[GGA-PBEsol] NaSbO2 [P4mm], -1% biaxial strain in the (110) plane (remark: doubtful): static relative permittivity = 17.8
[GGA-PBEsol] Li2TaNbO6 [R3, No. 146], at 4 GPa: static relative permittivity = 38.0
[GGA-PBEsol] zinc-blende ZnS [F-43m, No. 216], +1.6% uniaxial strain along [111]: static relative permittivity = 9.1; vs observed: unstrained ZnS (cubic, F-43m): static permittivity = 8 (298 K)
[r²SCAN] Ga5AlN6 [P3m1, No. 156]: static relative permittivity = 9.6
[GGA-PBE] antifluorite lithium telluride: static relative permittivity = 8.7
[GGA-PBE] Ga2PAs [P-4m2, No. 115], +2.25% shear strain between [110] and [001] (remark: doubtful): static relative permittivity = 15.2
[GGA-PBE] CdZn3S3Se [Cm, No. 8], +0.8% biaxial strain in the (001) plane: static relative permittivity = 10.0
[GGA-PBE] LiAgF2 [R-3m], -3% uniaxial strain along [1-100]: static relative permittivity = 8.6
[r2SCAN+D3(BJ)-ATM] rock-salt MgSe [Fm-3m]: static relative permittivity = 16.0
[r²SCAN] MgZnO2 [P-4m2], +1.5% biaxial strain in the (001) plane: static relative permittivity = 7.1
[GGA-PBE] zinc-blende ZnTe, -1% biaxial strain in the (001) plane (remark: doubtful): static relative permittivity = 11.8; vs observed: unstrained ZnTe (sphalerite, F-43m): static permittivity = 9.67
[GGA-PBEsol] zirconium orthosilicate [Cmmm, No. 65]: static relative permittivity = 27.9; vs observed: ZrSiO4 (phase not stated): static permittivity = 12.6 (at 1 MHz)